Calculated properties

[r2SCAN meta-GGA] L10 RhV, (100) facet, terminated by Rh over V: E_vac − E_F = 4.13 eV
[r²SCAN+rVV10] SrRuGe [P4/nmm]: energy per unit area required to peel a layer from the bulk = 45.5 meV Å⁻², E_exf = 145 meV atom⁻¹, N(E_F) of the monolayer = 0.22 per eV per atom, band overlap energy of an isolated layer = 0.19 eV, monolayer work function = 2.49 eV
[HSE06 hybrid DFT] AgC3N2H6S [P-1], vacancy on the H sublattice, site 2i at 0.4 0.34 0.5 (remark: further charges may be stable): transition level ε(+1/0) measured from the VBM = 2.00 eV, transition level ε(+1/0) measured down from the CBM = 2.41 eV, transition level ε(0/−1) measured from the VBM = 4.07 eV, transition level ε(0/−1) measured down from the CBM = 0.34 eV
[r2SCAN meta-GGA] Sr6YScB6O18 [R-3], (10-11) facet, terminated by half a plane of ScO2 over O: energy of occupied surface states above the valence band maximum = 1.11 eV, empty surface state depth below E_C = 0.65 eV, half the trace of the surface stress tensor (tensile positive) = -0.1 N/m